1. La2CrAlO6 (P4/mmm, No. 123): PBEsol (remark: not the ground state) largest single-site spin moment (m_max) 2.322 μ_B
2. C4H10N2O2 (Pnma), +1.6% biaxial strain in the (100) plane: r²SCAN+D3(BJ) hole effective mass mh* harmonically averaged over directions 3.315 m0
3. SnGe5SeTe5 (Cm, No. 8), +1.5% uniaxial strain along [001]: r2SCAN average electron effective mass 0.21 m0
4. PdNi2 (P-3m1, No. 164), -0.75% biaxial strain in the (0001) plane: MEAM (force field) strain energy 1.636 meV/atom, avg. in-plane stress (+ = tension) -2.864 GPa
5. Al5Pt4Mn (P4/mmm, No. 123): PBEsol net magnetization 0.19 Bohr magnetons per atom
6. ZrMo3V2N6 (P3m1, No. 156): PBEsol enthalpy of formation -0.97 eV per atom
7. LiAgB2S4 (I-4, No. 82), +3.38% shear strain between [110] and [001]: GLLB-SC (remark: doubtful) hole effective mass mh* harmonically averaged over directions 1.151 m0
8. Cd2SnS2Te (P-3m1), on the lattice of Pb2SnS2Te: HSE06 calculated minimum vertical band gap 0.698 eV
9. MgZrNi (P-62m, No. 189): PBEsol elastic modulus C33 124.2 GPa, elastic modulus C44 55.48 GPa, VRH Poisson's ratio 0.377, vL (polycrystal) 5.075 km s⁻¹, transverse elastic wave velocity in the polycrystal 2.259 km s⁻¹, θD from the mean sound velocity 296.0 K
10. GaB4P5 (R3m), -1% biaxial strain in the (0001) plane: GFN1-xTB (tight binding) calculated E_gap 0.32 eV
11. RbFeF6 (R-3m, No. 166), spins parallel: HSE06 net magnetization 0.38 Bohr magnetons per atom
12. Ca2NiN2 (I4/mmm, No. 139): r2SCAN net magnetization 0.00 Bohr magnetons per atom